First-principles data

ordered Hf0.75Zr0.25Se1.75Te0.25 (space group Cm, #8), isolated sheet, number of layers: 2 by PBE+D3(BJ) → workfunction 5.1 eV
RuNiSi2 (space group Pmn21, #31), (100) face, 4.5 Å thin film by r2SCAN meta-GGA → workfunction 4.7 eV
L11 PtPd (space group R-3m, #166), (11-20) face, 8.2 Å thin film by revPBE → workfunction 4.9 eV
RuPd2NiGe2 (space group P-4m2, #115), (001) face, 13.0 Å thin film by DFT-LDA → workfunction 4.9 eV